{"compound": "thermal ALD of Ir on Ir(111) from Ir(cod)Cp, then NH3, then H2", "system": "doses: 10 Pa for 2 s then 100 Pa for 10 s then 100 Pa for 10 s, with 5 s purges, cod: 1,5-cyclooctadiene", "method": "a mean-field microkinetic model on rev-vdW-DF2 (worse than guessing on published processes)", "remark": "this model missed its lab check; the model has no sink for the precursor's carbon, so any that stays limits growth; self-limited growth, with solid C favoured", "net growth per cycle (GPC) of Ir at 400 °C [atoms/nm²]": 0.90}
{"compound": "rock-salt MgO", "system": "nearest-neighbor H_{i}–F_{O} pair, charge 0, atom: Mg with 1 F at 1.89 Å and 5 O at 2.00 to 2.15 Å, 1.9 Å from the defect", "method": "r2SCAN ΔSCF", "remark": "such values missed their lab check, which had only other elements; the frozen core may make Mg's shifts 10 to 20% too large", "Mg 2p core-electron binding energy shift (ΔCEBE) relative to the pristine lattice [eV]": 0.15, "initial-state component of the magnesium 2p XPS chemical shift, referenced to the defect-free host [eV]": 0.10, "final-state term of the Mg 2p CLS (referenced to the defect-free bulk) [eV]": 0.05}
{"compound": "amorphous In-Ga-O with In:Ga = 1:2", "system": "O atom (neighbours Ga at 1.87 Å (which has 4 O), Ga at 1.98 Å (3 O), Ga at 2.04 Å (5 O), In at 2.40 Å (6 O); 2.9 Å from the defect) at an O vacancy (charge +1; the missing O was bonded to 3 Ga; nearest metals Ga at 1.8 Å, Ga at 2.3 Å, Ga at 2.7 Å, Ga at 2.9 Å and Ga at 3.0 Å)", "method": "LAK on r2SCAN geometries", "remark": "a learned potential made the glass; it may ionize in a larger cell; this form is never the stable one in HSE06", "atomic s spin population ρs in the PAW sphere [electrons]": 0.010, "p-projected spin density integrated over the atomic PAW sphere [electrons]": 0.042}
{"compound": "amorphous oxide with a metal composition of In:Ga:Zn = 2:1:1", "system": "In atom (bonded to 6 O at 2.07 to 2.32 Å), pristine structure from quench run 3", "method": "r²SCAN", "remark": "such values missed their lab check, which had only other elements; a learned potential made the glass", "¹¹⁵In C_Q [MHz]": -212, "EFG asymmetry parameter η": 0.21}
{"compound": "amorphous Si4O5N2", "system": "one HF molecule, at one cell's bottleneck, in a ring of 8 Si, 3 N and 5 O atoms, centred 1.91 Å from the nearest atom of the undisturbed glass, closest contact H to O 1.80 Å", "method": "r2SCAN+rVV10", "remark": "not checked against measurements; a learned potential made the glass; for the intact gas, which may also react with the glass", "percolation barrier for permeation through the glass, measured from the free gas [eV]": 0.57, "activation energy for diffusion, from the most stable site to the top of the easiest path through the glass [eV]": 1.11, "ΔZPE (permeation barrier) [eV]": 0.08}
{"compound": "Cl substituting for Sc at the Σ11 (113)[1-10] symmetric tilt grain boundary in L12 Al3Sc", "system": "solute coverage of 1.81 nm⁻²", "method": "r2SCAN + Landauer transport", "remark": "this method missed its lab check on pure metals' clean boundaries; may not be converged", "excess specific resistance relative to the clean boundary [fΩ m²]": 0.1, "AR [fΩ m²]": 1.84, "mean reflection coefficient for electrons [%]": 51.3, "Landauer conductance per unit cross-sectional area [×10¹⁵ S/m²]": 0.2789}
{"compound": "clean molybdenum (110) surface", "system": "reaction [C5H14NSi]* + Ru(EtCp)2 → EtCp* + [C5H14NSi]Ru(EtCp)* (Ru(EtCp)2 = bis(ethylcyclopentadienyl)ruthenium) at a full inhibitor layer of (dimethylamino)trimethylsilane (bound by SiMe3(NMe2) → SiC5H14N* + ½ H2; 2.0 per nm²), surface cell area 1.54 nm², p = 10 Pa", "method": "transition-state theory on rev-vdW-DF2//r2SCAN+rVV10", "remark": "not checked against measurements; from a constrained structure, not a true saddle; with estimated vibrations", "lg(k/s⁻¹) for the reaction starting from the adsorbed state, 250 °C": -27.7}
{"compound": "reaction Ru(CH3C(O)CHC(CH2)O)(acac)(CO)2* → Ru(acac)(CO)2* + CH3C(O)CHC(CH2)O* on Ru(0001) precovered with 15.7 Si per nm²", "system": "1.59 nm² cell, acac: acetylacetonate", "method": "harmonic transition-state theory on r2SCAN+rVV10//rev-vdW-DF2", "remark": "the same calculation in rev-vdW-DF2 missed its lab check on clean surfaces' barriers; an adsorbed state may be short-lived; the search may have missed a lower arrangement of the layer; the barrier may be far too high, as the top wasn't joined to the reactant; no saddle, as the path falls straight to the products; further bonds break past the saddle", "log10 kf(200 °C) in s⁻¹": 9.9, "log10 kf(300 °C) in s⁻¹": 10.2, "log10 kf(400 °C) in s⁻¹": 10.5}
{"compound": "RuAl", "space_group": "Pm-3m, cubic", "system": "under (110)[001] shear, all other stress components relaxed", "method": "r²SCAN", "remark": "run without spin, though a magnetic state lies lower at the highest stress", "volume strain εV under 1.4% applied shear strain [%]": 0.0, "volume strain εV under 3.5% applied shear strain [%]": 0.1, "volume strain εV under 7% applied shear strain [%]": 0.3, "volume strain εV under 10.5% applied shear strain [%]": 0.7, "volume strain εV under 14% applied shear strain [%]": 1.2, "volume strain εV under 17.5% applied shear strain [%]": 1.9}
{"compound": "GeH2(CF3)⁺ + H + 2e⁻ channel in electron ionization of gaseous GeH3(CF3)", "method": "ωB97M-V//ωB97X-D3(BJ)", "remark": "not checked against measurements", "thermochemical onset at 0 K [eV]": 11.94}
{"compound": "the reaction TiCl4(g) + 1/2 [AlCl3]2(g) + 7/2 H2(g) → TiAl(s) + 7 HCl(g)", "method": "ωB97M-V with measured sublimation enthalpies and rev-vdW-DF2's formation energy of the solid", "remark": "this method missed its lab check", "ΔHr at 298 K [eV]": 6.66}
{"compound": "ionizing electron–MnBr(CO)5 collision in the gas phase that yields the MnBr(CO)4 cation, a neutral CO fragment and 2 free electrons", "method": "r2SCAN-D4//ωB97X-D3(BJ)", "remark": "not checked against measurements", "thermochemical onset at 0 K [eV]": 10.52}
{"compound": "an isolated pair of neutral Cs and Pt atoms", "system": "lowest electronic state found", "method": "scalar-relativistic r2SCAN", "highest occupied orbital eigenvalue εH at 1.5 Å [eV]": -3.24, "highest occupied orbital eigenvalue εH at 1.6 Å [eV]": -3.33, "highest occupied orbital eigenvalue εH at 1.8 Å [eV]": -3.51, "highest occupied orbital eigenvalue εH at 2 Å [eV]": -3.73, "highest occupied orbital eigenvalue εH at 2.2 Å [eV]": -3.95, "highest occupied orbital eigenvalue εH at 2.4 Å [eV]": -4.09}
{"compound": "gas-phase reaction ZrCl3(NHiPr) → ZrHCl3 + HN=CMe2", "method": "transition-state theory on PBE0-D3(BJ)", "remark": "not checked against measurements; the saddle lies below the separated products", "log10 of the high-pressure-limit unimolecular rate constant k∞ in s⁻¹ at 200 °C": -5.5, "log10 of the high-pressure-limit unimolecular rate constant k∞ in s⁻¹ at 300 °C": -1.2, "log10 of the high-pressure-limit unimolecular rate constant k∞ in s⁻¹ at 400 °C": 1.3}
{"compound": "the aqueous cleavage of the Ti-N bond of Ti(OH)3-NHTi(OH)3 (a cluster model of the oxidised surface of a nitride of Ti) by water (helped by NH3)", "system": "3 further explicit waters, etchant at 1 mol/L, hydrolysis", "method": "PBE0-D3(BJ)/SMD//B3LYP-D4", "remark": "this method missed its lab check; the change with temperature is unreliable; the metal has fewer neighbors than in many solids, so may react far more easily than its film; the metal may hold too few waters; ωB97M-V's barriers on metals are below measured ones; forms with a further bridge, which can be much lower, were left out", "log10 of the reaction rate per bond in 1/s from the Eyring equation at 80 °C with 1 M etchant": 8.7}
{"compound": "α-cristobalite SiO2(101) slab with single (Q3) silanols at a coverage of 4.9 nm⁻²", "system": "O atom (in Cl3H2HfO3Si; bonded to H and Hf; accepting an H bond from O; one of 2 alike) of the adsorbed product of the step Hf-O-H* + SiCl4 → Hf-O-SiCl3* + HCl (earlier: HfCl4 binds at O-H and loses Cl as HCl, then H2O replaces the grafted group's Cl with OH, releasing HCl (three times)), θ = 0.61 nm⁻²", "method": "HSE06 ΔSCF on r2SCAN+rVV10 geometries", "remark": "its lab check passed, but had no case like this; the product may have lower forms", "O 1s core-electron binding energy (CEBE) from the adsorbate-free substrate's vacuum level on a scale anchored to one measured line [eV]": 537.88, "O 1s relative binding energy (substrate line set to zero) [eV]": -0.07}
{"compound": "SiH4* + Cl* → SiH3* + HCl* on NiSi(111) (Ni/Si termination)", "method": "rev-vdW-DF2", "remark": "this method missed its lab check; DFT didn't follow the whole path", "reaction barrier referenced to the separately adsorbed reactants [eV]": 1.29}
{"compound": "product complex for the gas-phase ligand-exchange reaction MoOCl3 + AlH(CH3)2 → MoH(O)Cl2 + Al(CH3)2Cl", "system": "spin doublet", "method": "r2SCAN-D4//ωB97X-D3(BJ)", "remark": "not checked against measurements", "298 K enthalpy referenced to the isolated reactants [kJ/mol]": -183.4}
{"compound": "InGaZnO4 quenched into the amorphous state at 3 K ps⁻¹", "system": "O atom (bonded to 2 Ga and 1 Zn; 2.49 Å from the defect) at an O vacancy holding two H (charge +2; as one H on metal and a hydroxyl; the missing O was bonded to 3 Ga; nearest metals Ga at 1.6 Å, Ga at 2.1 Å, Ga at 2.7 Å, Ga at 2.9 Å and In at 3.4 Å)", "method": "LAK on r2SCAN geometries", "remark": "such values missed their lab check; a learned potential made the glass; includes a lasting rearrangement of the glass", "NQCC C_Q for ¹⁷O [MHz]": -4.09}
{"compound": "V_OH defect (one H inside an O vacancy) in a-In-Ga-Zn-O with In:Ga:Zn = 2:1:3", "method": "DD-PBE0", "remark": "a learned potential made the glass; not checked against measurements", "spread (1σ) over sites in the reaction energy per H of H2 gas filling the vacancy, with charge 0 empty and +1 filled and the Fermi energy at the CBM [eV]": 0.46, "spread (1σ) over sites in the reaction energy per H of H2 gas filling the vacancy, with charge +2 empty and +1 filled and the Fermi energy at the CBM [eV]": 0.44}
{"compound": "gas-phase reaction MoCl4 + NH3 → MoCl3(NH2) + HCl", "method": "ωB97M-V//PBE0-D3(BJ)", "remark": "not checked against measurements", "molar enthalpy of reaction, Δ_rH_m, at 298 K [kJ/mol]": 42.1, "reaction Gibbs free energy at 298 K and 1 bar [kJ/mol]": 37, "reaction Gibbs free energy at 500 K and 1 bar [kJ/mol]": 33, "reaction Gibbs free energy at 700 K and 1 bar [kJ/mol]": 28}
{"compound": "gas-phase reaction SiH(OMe)3 → SiH(OMe)2 + OMe", "method": "PBE0-D3(BJ)", "Si-O bond length to the leaving ligand in the reactant [Å]": 1.636, "total WMBO to the leaving ligand": 0.75, "relaxed force constant of the bond that breaks [N/m]": 469, "Q_Bader(L), L = leaving ligand, reactant geometry [e]": -0.82, "De (frozen fragment geometries) [kJ/mol]": 502}
{"compound": "H-terminated Si(110) (one H per top-layer Si atom)", "system": "surface Si atom (bonded to 3 Si, and to Mo of the adsorbate; level with the adsorbate-free surface's top heavy atom) beside the adsorbed product of the step Si-H* + MoO2Cl2 → Si-MoO2Cl* + HCl, θ = 0.80 nm⁻²", "method": "HSE06 ΔSCF on r2SCAN+rVV10 geometries", "remark": "its lab check passed, but had no case like this; the product may have lower forms", "Si 2p3/2 core-electron binding energy (CEBE) from the adsorbate-free substrate's vacuum level on a scale anchored to one measured line [eV]": 104.08, "Si 2p3/2 relative binding energy (substrate line set to zero) [eV]": 0.13}
{"compound": "gas-phase dissociative electron attachment e⁻ + AlMe3(PMe3) → AlMe3⁻ + PMe3", "method": "B2GP-PLYP-D3(BJ)//ωB97X-D3(BJ)", "remark": "not checked against measurements", "thermochemical onset at 0 K [eV]": 1.08}